{"compound": "amorphous phosphosilicate with a 1:8 phosphorus-to-silicon atom ratio (represented by Si32P4O74)", "system": "reaction P-O + H2S → P-SH + H-O of one molecule with one P-O bond, at one 1.59 Å bond picked for a low transition state and for a low product, with the attacked P bonded to 4 O, and the leaving O to 1 P and 1 Si at an angle of 136° to the bond, at the transition state", "method": "r²SCAN+rVV10", "remark": "the glass is a bond-switching model; other bonds change too; the highest of 2 saddles; a higher saddle may lie on the way", "separation between the P under attack and the departing O [Å]": 2.13, "internuclear distance r between the attacked phosphorus and the sulfur of the attacking molecule [Å]": 2.10, "interatomic distance between the reacting molecule's S and the migrating H [Å]": 3.75, "interatomic distance between the departing O and the migrating H [Å]": 1.94}